crystal & space group & functional & remark & energy per atom referenced to the Fd-3m structure [meV/atom] \\
\hline
berndtite (tin disulfide) & No. 164 & PBE+D3(BJ) & - & -5.06 \\
gold dioxide & No. 141 & DFT-PBE & doubtful: it includes the strain energy of another functional's geometry & -14.14 \\
CdNi2O4 & No. 141 & PET-OMat-S (machine-learned potential) & doubtful: it relaxed to a cell whose proportions differ from the given one's by over 8% & -6.32 \\
β-quartz germanium dioxide & - & DFT-PBEsol & - & -65.20 \\
beta-tin nitride & - & DFT-PBE & - & 100.5 \\
copper thiochromite & No. 10 & MACE-MPA-0 (machine-learned potential) & - & 106.4 \\
SnO2 & P6222 & rigid-ion Morse (force field) & - & -5.17 \\